2H-tantalum disulfide, +0.5% biaxial strain in the (0001) plane
functional: r2SCAN+D3(BJ)-ATM
density of states within about 0.2 eV of the Fermi level: 0.776 states/eV per atom
energy relative to the unstrained cell: 0.948 meV/atom
mean in-plane stress, positive in tension: 1.381 GPa

Ta3MoC4 [Pm-3m]
functional: DFT (PBEsol)
density of states within about 0.2 eV of the Fermi level: 0.396 states/eV per atom

Zn4GeSb3 [Pm-3m]
functional: hybrid DFT (HSE06)
remark: doubtful
density of states within about 0.2 eV of the Fermi level: 0.353 states/eV per atom

SrCu3O4 [P4/mmm]
functional: DFT (r2SCAN)
density of states within about 0.2 eV of the Fermi level: 0.257 states/eV per atom
largest spin moment on one atom: 0.560 μB

PtCuAl3 [Imm2]
functional: M11-L
density of states within about 0.2 eV of the Fermi level: 0.218 states/eV per atom

WRu3CoSi5 [P4mm], +2.4% biaxial strain in the (001) plane, other dimensions held
functional: mBEEF
density of states within about 0.2 eV of the Fermi level: 0.476 states/eV per atom

TiNb4 [I4/m]
functional: DFT (r2SCAN)
density of states within about 0.2 eV of the Fermi level: 1.489 states/eV per atom

PtAg [R-3m], +0.5% biaxial strain in the (0001) plane
functional: MS1
density of states within about 0.2 eV of the Fermi level: 0.736 states/eV per atom
mean Fermi velocity: 4.933 10⁵ m/s
energy relative to the unstrained cell: 0.851 meV/atom
mean in-plane stress, positive in tension: 1.700 GPa